Computed values

Within r2SCAN meta-GGA, Sc3FeAl3Si2 in P-62m is found to have a mean spins by Hirshfeld partitioning (Fe) of 1.63 μB.
Within r2SCAN meta-GGA, Pt8Cu2Au in C2/m, monoclinic is found to have a field gradient Vzz (Au) of -2.59 ×10²¹ V/m² and a field gradient's asymmetry (Au) of 0.10.
MnRh4Ir in Cmmm, orthorhombic was studied in r²SCAN+SOC, where its orbital moments (spins along a, Ir) equals 0.061 μB and its orbital moments (spins along b, Ir) equals 0.134 μB.
The 193Ir Mössbauer spectrum of LaScIr2Al in I-4m2 was studied in r2SCAN meta-GGA, where its quadrupole splitting (Ir) equals 4.47 mm/s, its field gradient Vzz (Ir) equals 25.1 ×10²¹ V/m² and its field gradient's asymmetry (Ir) equals 0.99.
Interstitial H in MgB12C2 in Imma was studied in r²SCAN with HSE06 band edges, where its zero phonon line (hole capture at charge 0) equals 1.56 eV, its relaxation energy (hole capture at charge 0) equals 0.28 eV, its mean phonon energy (hole capture at charge 0) equals 74 meV, its emission peak if radiative (hole capture at charge 0) equals 1.29 eV and its emission width at 300 K (hole capture at charge 0) equals 0.36 eV.
MgMnRh2 in P4/mmm, tetragonal was studied in r²SCAN+SOC, where its magnetic anisotropy constant equals 0.098 MJ/m³ and its magnetic anisotropy energy equals 0.035 meV per magnetic atom.
Within r2SCAN meta-GGA, Ho2Be2SiO7 in P-421m is found to have a refractive indices for light polarised (across c) of 1.880 and a refractive indices for light polarised (along c) of 1.837.
LiSeBr4 in P-1 was studied in r²SCAN+rVV10 shifted to the HSE06 gap, where its refractive index at 589 nm equals 2.12.
Within r2SCAN meta-GGA, Mg14CoFeO16 in P4/mmm is found to have a slowest magnon speed of 1.8 km/s.
ZrTi2Co3 in P4/mmm, tetragonal was studied in r²SCAN+SOC, where its orbital moments (spins along c, Zr) equals -0.006 μB, its orbital moments (spins along c, Ti) equals -0.011 μB, its orbital moments (spins along a, Zr) equals -0.005 μB and its orbital moments (spins along a, Ti) equals -0.014 μB.
A Hf vacancy (VHf) in HfTiO4 in I41/a, tetragonal was studied in r²SCAN with HSE06 band edges, where its zero phonon line (electron capture at charge +1) equals 3.40 eV, its relaxation energy (electron capture at charge +1) equals 1.24 eV, its emission peak if radiative (electron capture at charge +1) equals 2.16 eV and its emission width at 300 K (electron capture at charge +1) equals 0.76 eV.
Within r²SCAN with HSE06's shift, amorphous Sb24Se39S21Te16 is found to have a calculated Tauc gap of 1.226 eV and a refractive index at 1550 nm of 3.144.
Within r2SCAN meta-GGA, LaMnNiSi2 in I-4m2, tetragonal is found to have a Curie temperature of 486 K, a mean field temperature of 588 K, a Curie Weiss temperature of 588 K, a magnon bandwidth of 100 meV, a spin wave stiffness of 379 meV Å² and an exchange stiffness of 7.0 pJ/m.
Sr2Rh3AuBi4 in P-4m2, tetragonal was studied in r²SCAN+rVV10, where its field gradient Vzz (Au) equals 3.75 ×10²¹ V/m² and its field gradient's asymmetry (Au) equals 0.00.
PdAu2Zn2 in R-3m was studied in r2SCAN meta-GGA, where its field gradient Vzz (Au) equals -0.83 ×10²¹ V/m² and its field gradient's asymmetry (Au) equals 0.01.
Within HSE06+SOC, Sr4BiAsO in I4mm, tetragonal is found to have a undoped conductivity over relaxation time (600 K) of 2.8e-05 ×10¹⁸ per Ω m s and a undoped conductivity over relaxation time (900 K) of 0.0025 ×10¹⁸ per Ω m s.